Calculated properties

When Mo4AlRuN2 (P-6m2) (SL with (m, n) = (1, 1)) is calculated with PET-MAD-S 1.6 (machine-learned potential), the bulk modulus is 236 GPa.

When Sr2Mg2BiSb (I4mm) (SL with (m, n) = (1, 1)) is calculated with PET-OMat-S (machine-learned potential), the bulk modulus is 35 GPa.

When V5Ru (Cmmm) is calculated with PET-MAD-S 1.6 (machine-learned potential), the bulk modulus is 157 GPa.

When Mo2CoPt (I4/mmm) is calculated with PET-OMat-S (machine-learned potential), the bulk modulus is 249 GPa.

We ran PET-OMat-S (machine-learned potential) on U2CuNiP4 (P21/m) (2 + 2 superlattice) and found that its bulk modulus is 127 GPa.

We ran PET-OMAD-S (machine-learned potential) on AlGaSnBi2 (P4/nmm) (SL with (m, n) = (1, 1)) and found that its bulk modulus is 50 GPa.

When ZrMnCoPb (F-43m) is calculated with PET-OMat-S (machine-learned potential) (remark: not the ground state), the bulk modulus is 153 GPa.

When Cs3RbK2BiAs (P3m1) (SL with (m, n) = (1, 1)) is calculated with PET-OMAD-S (machine-learned potential), the bulk modulus is 11 GPa.

We ran PET-MAD-S 1.6 (machine-learned potential) on Al2NbVO8 (Pmma) (SL with (m, n) = (2, 2)) and found that its bulk modulus is 192 GPa.

When Zn2Cd2S2SeTe (C2) (SL with (m, n) = (1, 1)) is calculated with Stillinger-Weber (force field), the bulk modulus is 66 GPa.

We ran DFT (LDA) on L21 TaCo2Al (remark: doubtful) and found that its bulk modulus is 230 GPa.

When Ti2W2C3 (C2/m) is calculated with PET-MAD-S 1.6 (machine-learned potential), the bulk modulus is 240 GPa.

We ran DFT-PBEsol on Y2Ir3Ga (R-3m) and found that its bulk modulus is 179 GPa.

When IrRh2Al3 (P4/mmm) is calculated with PET-OMat-S (machine-learned potential), the bulk modulus is 201 GPa.

We ran DFT-r2SCAN on ScCoC2 (Amm2) and found that its bulk modulus is 194 GPa.

We ran HSE12s on FrZnAs (P-6m2) and found that its bulk modulus is 31 GPa.